At the r2SCAN+rVV10 level, the reaction SiH3Cl(g) → SiH3* + Cl* (dissociative adsorption) at the two atoms of one dimer (bare Si and bare Si) on otherwise chlorine-terminated Si(001)-2×1 surface (2.36 nm² surface cell) (remark: this method missed its lab check on barriers) shows an E(TS) − E(adsorbed reactants) of 0.21 eV, a ΔE‡ relative to separated reactants of -0.47 eV and an activation barrier for the reverse reaction of 1.96 eV.